{"compound": "KLiSb2S4", "space_group": "Cmcm", "method": "r2SCAN meta-GGA", "formation enthalpy [eV/atom]": -0.8}
{"compound": "Cs5TlF6", "space_group": "C2/m", "method": "r2SCAN meta-GGA", "energy above the hull (EAH) [meV per atom]": 19, "crystal binding energy relative to isolated atoms [eV/atom]": 3.58, "ρ_calc [g/cc]": 5.20, "ΔH_f (incl. SOC) [eV/atom]": -2.664}